DFT results

crystal  symmetry  system  method  remark  result
antiperovskite AlLa₃C  -  -  hybrid DFT (HSE06)  without LO-TO splitting  top zone-centre optical mode 143 cm^-1
InSr₃O  Pm3̄m  +1% equibiaxial strain in (001)  SevenNet-l3i5 (machine-learned potential)  -  volume per atom 29.2 Å3/atom
Ag₂GeO₃  P2₁2₁2₁  -  SevenNet-0 (machine-learned potential)  -  volume per atom 15.0 Å3/atom
CaMgS₂  R3̄m  -  r²SCAN-L  -  E_form -1.97 eV atom⁻¹
InAg₂BSe₄  I4̄  -  MACE-MPA-0 (machine-learned potential)  -  E_form -0.25 eV atom⁻¹
Pb2CdTeO6  Fm-3m  -  r²SCAN0  -  calculated minimum vertical band gap 4.769 eV
RbMgInBr6  P312  -  DFT-PBEsol  -  volume per atom 35.0 Å3/atom
K2NbRuO6  P4/mmm  -  r²SCAN+SOC  -  density of states within about 0.2 eV of the Fermi energy 0.231 states/eV per atom; maximum spin magnetic moment on a single atom 1.734 Bohr magnetons; magnitude of the largest atomic orbital magnetic moment 0.028 Bohr magnetons